[r²SCAN+D3(BJ)-ATM] CdHfO3 in R-3: calculated E_g^dir = 3.712 eV
[MACE-MPA-0 (machine-learned potential)] Ag₄ZrMg₃ in #123: elastic stiffness constant C44 = 39.12 GPa, Voigt-Reuss-Hill Poisson ratio ν_VRH = 0.316, v_L (polycrystal) = 3.964 km s⁻¹, speed of sound (shear waves, polycrystal) = 2.057 km s⁻¹, elastic Debye temperature θ_D = 255.2 K